Computed values

We ran PBE on Ge2Si5C [No. 6] and found that its formation energy is 0.28 eV per atom. We ran PBE+D3(BJ) on GaVS2Se2 [No. 115] ((001) biaxial strain, ε = -4.5%) and found that its volume is 22.2 Å³ per atom. When PtCu5 [No. 65] (uniaxially strained by +2% along [001]) is calculated with r²SCAN, the longest distance from Pt to its first shell of neighbours is 2.625 Å and the mean transverse strain is -0.778 %. When SnSe [P63/mmc] is calculated with r2SCAN+rVV10 (remark: doubtful: it includes the strain energy of another functional's geometry), the energy relative to the Pnma structure is 102.2 meV/atom.